First-principles data

BaScFe2O5 (space group P4/nmm)
functional: PBE+U
formation energy: -2.50 eV per atom